Calculated properties

compound, symmetry, system, functional, remark, result
monoclinic SnMn2S6, No. 12, "2D form, 1 layer thick", hybrid DFT (HSE06), -, electron affinity (EA) 5.4 eV
Sc2InN3, Cmcm, -, r2SCAN+D3(BJ)-ATM, -, V/N 12 A^3/atom
tetragonal In3CuPd2, No. 123, -, hybrid DFT (HSE06), -, density of electronic states g(E) within roughly 0.4 eV on either side of the Fermi level 0.241 states/eV per atom
Y2VIr3, R-3m, "neutral Y vacancy, 24-atom cell", hybrid DFT (HSE06), -, density of electronic states g(E) within roughly 0.4 eV on either side of the Fermi level 0.473 states/eV per atom
trigonal ordered InSe0.5S0.5, No. 156, "Se-site As (As_Se) (site 2 of 3), on 1 of 9 sublattice sites", PET-OMat-S (machine-learned potential), doubtful: it includes the strain energy of another functional's geometry, substitutional energy 1.7 eV
(100) orthorhombic CuSrO2 surface, -, d_slab = 8.9 Å, HISS, -, E_vac − EF 2.7 eV
tetragonal RuCo3Sc4C8, No. 121, -, HISS, -, V/N 10 A^3/atom
wolframite-type indium vanadate, -, "O-site H (H_O) (4-fold site), on 1 of 32 sublattice sites", DD-RSH-CAM, -, net spin magnetization integrated over the cell 1 Bohr magnetons; largest local spin magnetic moment μ_spin 1.013 Bohr magnetons
rhombohedral tin ditelluride, No. 166, "2D form, 1 layer thick", rev-vdW-DF2, -, formation enthalpy -0.1 eV atom⁻¹
monoclinic BiIn2LaTe4, No. 10, "Bi-site Sn (Sn_Bi), on 1 of 4 sublattice sites", DFT (r2SCAN), -, substitutional energy -0.1 eV
weberite-type TaGd3O7, No. 20, "O-site Se (Se_O) (site 3 of 5), on 1 of 28 sublattice sites", DFT (PBEsol), -, net spin magnetization integrated over the cell 84 Bohr magnetons; largest local spin magnetic moment μ_spin 6.854 Bohr magnetons
GdHg, Pm-3m, "(110) surface, 10.4 Å film", DFT (PBEsol), -, surface energy per unit area 0.9 J m⁻²
trigonal ordered Ba0.5Sr0.5Al2O4, No. 162, "neutral Ba self-interstitial (Ba_i), supercell of 42 atoms", hybrid DFT (HSE06), -, calculated maximum gap around the Fermi energy 5.535 eV; calculated gap between the highest occupied and lowest unoccupied levels 0.653 eV
NbTi5O12, C2/m, -, GFN1-xTB (tight binding), -, density of electronic states g(E) within roughly 0.4 eV on either side of the Fermi level 0.546 states/eV per atom
rhombohedral Pt2RbSe3, No. 166, -, PET-OMat-S+D3(BJ) (machine-learned potential), -, formation enthalpy -0.6 eV atom⁻¹
(110) tetragonal Nb5Ta2 surface, No. 139, d_slab = 6.9 Å, N12, doubtful: it includes the strain energy of another functional's geometry, surface energy per unit area 2.5 J m⁻²
Pt2CoO6, -, "thin film exposing the (10-10) face, approximately 13 Å thick, indexed in the ordered unit cell, with Se on the outermost O sites", DFT (r2SCAN), -, density of electronic states g(E) within roughly 0.2 eV on either side of the Fermi level 0.306 states/eV per atom; electron spin polarization in an energy window around EF -68.23 %; largest local spin magnetic moment μ_spin 2.878 Bohr magnetons
hexagonal Al3CuAu2Hf3, No. 189, -, r2SCAN+SOC, -, density of electronic states g(E) within roughly 0.2 eV on either side of the Fermi level 0.327 states/eV per atom
monoclinic ordered Hf0.5Ti0.5TaSe4, No. 8, -, HSE06+D3(BJ), -, density of electronic states g(E) within roughly 0.4 eV on either side of the Fermi level 0.309 states/eV per atom
BaSrZnAl, R3m, "La substituting for Sr, 1 in 7", MS-B86bl, -, density of electronic states g(E) within roughly 0.4 eV on either side of the Fermi level 0.945 states/eV per atom
tetragonal Rh4SrSi3, No. 123, "neutral Sr self-interstitial (Sr_i), supercell of 32 atoms", DFT (r2SCAN), -, density of electronic states g(E) within roughly 0.4 eV on either side of the Fermi level 0.395 states/eV per atom
(101) tetragonal Sc4La2Ge3O2 surface, No. 139, d_slab = 8.4 Å, DFT-LDA, doubtful: it includes the strain energy of another functional's geometry, surface energy per unit area 1.4 J m⁻²
monoclinic Mo8W2Ta, No. 12, -, PET-MAD-S 1.6 (machine-learned potential), without LO-TO splitting, ω_max(Γ) 228 cm-1
ScSe2, -, "neutral Se vacancy (V_Se) (3-fold site) in a sheet, supercell of 36 atoms", DFT (r2SCAN), -, IP 6.1 eV